Compound	Space group	Case	Theory	Remark	Result	measured
tetragonal silver titanium sulfide (Ag4TiS4)	I-42m, no. 121	-	GGA-PBEsol	-	mean atomic volume 20.9 Å3/atom	-
tetragonal silicon(IV) oxide	I-4, no. 82	(1 1 0) surface plane, 12.3 Å slab	PET-OMat-S+D3(BJ) (machine-learned potential)	-	γ_surf 1.70 J m⁻²	SiO2 (amorphous): mean surface energy 0.27 J/m² (surface enthalpy)
CsHF2	I4/mcm	-	DFT-LDA	-	static relative permittivity 6.0	-
trigonal beryllium zinc sulfide (BeZnS2)	P3m1, no. 156	S-site P (PS) (next to 3 Be and 1 Zn), -3% (0001) epitaxial strain, dopant fraction 1/18	GGA-PBE	-	substitution energy 2.50 eV	-
orthorhombic Al3P2As	Imm2, no. 44	Al-site Cd (CdAl) (next to 2 As and 2 P), sublattice concentration 1/15	GGA-PBEsol	-	unit-cell edge length a 3.906 Å; unit cell dimension b 11.80 Å; c 5.592 Å; average bond length at the dopant site (4 nearest neighbors) 2.549 Å; relative change in mean atomic volume 1.129 %	-
CuAl6	C2/m	-	DFT-LDA	-	density of states N(E) averaged over approximately EF ± 0.2 eV 0.380 states/eV per atom	-
triclinic aluminum indium gallium nitride (AlInGa6N8)	P1, no. 1	-	HSE03	doubtful: it includes the strain energy of another functional's geometry	InGa3N4–AlGa3N4 mixing energy (Cm endmembers as reference) 1.081 meV atom⁻¹	-
C11b tungsten silicide	-	(0 0 1) surface plane, 3.9 Å slab	GGA-PBE	doubtful: it includes the strain energy of another functional's geometry	γ_surf 2.40 J m⁻²	-
rhombohedral gallium aluminum arsenide (Ga2Al3As5)	R3m, no. 160	(11-20) surface plane, 8.1 Å slab	rSCAN	-	calculated lowest direct bandgap 1.778 eV	-
BiSi2NbO8	I-4m2	V substituting for Si (site 1 of 2), 1 in 6	GGA-PBE	-	total spin magnetic moment of the cell 1 Bohr magnetons; maximum atom-resolved spin moment 0.270 Bohr magnetons	-
InAl3N4	P3m1	neutral N vacancy (site 2 of 4), 32-atom cell, from the pure elements	MACE-MPA-0 (machine-learned potential)	-	E_form 3.83 eV	-
pyrite-type rhodium ditelluride	-	neutral Rh-on-Te antisite (RhTe), tellurium-rich, 24 atoms/cell	DFT-LDA	doubtful: it includes the strain energy of another functional's geometry	E_form 3.60 eV	-